Computed values

crystal; case; method; remark; mean energy of the Ce f level in the conduction band (above the valence band edge) [eV]; bottom of the Ce f level in the conduction band (above the valence band edge) [eV]; top of the Ce f level in the conduction band (above the valence band edge) [eV]; filling of the Ce f level in the conduction band [%]; share on Ce of the Ce f level in the conduction band [%]
bulk SnO2 (P42/mnm) in which Ce substitutes for 4.17 mol% of the Sn (dopant density 1.1×10²¹ cm⁻³); periodic neutral impurities, r2SCAN lattice of the undoped host, spin-orbit coupling neglected; HSE06 on r²SCAN geometries; not checked against measurements; 4.39; 4.16; 4.68; 0.0; 91
bulk SnO2 (P42/mnm) in which Ce substitutes for 6.25 mol% of the Sn (dopant density 1.7×10²¹ cm⁻³); periodic neutral impurities, r2SCAN lattice of the undoped host, spin-orbit coupling neglected; HSE06 on r²SCAN geometries; not checked against measurements; 4.45; 4.21; 4.79; 0.0; 91